First-principles data

compound & symmetry & method & result \\
\hline
Al$_2$Ag$_2$Te$_3$S & C2, #5 & r²SCAN+rVV10 & formation energy from the elements -0.50 eV/atom \\
Sc$_3$Ge$_4$ & Cmcm, #63 & r²SCAN & second-highest principal plasma energy divided by the highest 0.93; α$_{sol}$ (flat surface) 45 %; light transmittance τ$_v$ of a layer of thickness 10 nm under daylight illumination 23 %; quasi-static Q$_{LSPR}$ (−ε$_1$/ε$_2$) at 633 nm 0.00; optical reflectance for 633 nm light 53 %; polarization-dependent reflectance difference (633 nm) 9 points \\
Ni$_4$Sc$_3$Si$_4$ & Immm, #71 & anisotropic Eliashberg theory in r²SCAN & T$_c$ (anisotropic Eliashberg, r2SCAN, any SOC correction included) 0.0 K \\
lanthanum copper oxytelluride & P4/nmm, #129 & an optimally tuned hybrid (PBE-based) & tuned fraction of short-range exact exchange 29.8 %; spread of the WF selected for tuning 3.03 Å² \\